First-principles data

AuPt₂Ba₆ in #162 by r2SCAN+rVV10 => absorption of a small sphere in water (400 to 700 nm) 43 μm²/μm³, absorption of a small sphere in water (700 to 1350 nm) 9.0 μm²/μm³
Ni₃Na₃IO₈ in #166 by r2SCAN+U => energy above hull 30 meV/atom, density 4.74 g/cm³, formation energy with spin-orbit coupling -1.255 eV/atom
Al₄Ir₅Mn in #123 by r²SCAN => mean Bader charge (Mn) 0.96 e, mean Bader charge (Ir) -2.02 e, mean Bader charge (Al) 2.28 e
ZrTiCr4 in P-3m1 by r²SCAN => formation energy 0.2 eV per atom
CaAuF4 in I4/mcm by r2SCAN shifted to the HSE06 gap => refractive index at 589 nm (across c) 1.67, refractive index at 589 nm (along c) 1.82
RhAg₂SrF₈ in #10 by r²SCAN => mean Bader charge (Ag) 0.97 e, mean Bader charge (Sr) 1.74 e, mean Bader charge (Rh) 1.80 e, mean Bader charge (F) -0.69 e
RhRuMn₂ in #123 by r²SCAN => resistivity times mean free path along worst axis 13.6 ×10⁻¹⁶ Ω m², spin polarisation of current 27 %
β-lanthanum pentaborate by r²SCAN => shear modulus 56.0 GPa, Young's modulus 141 GPa, Poisson ratio 0.26, density 3.75 g/cm³, hydrostatic bulk modulus 94.1 GPa, universal anisotropy index 0.61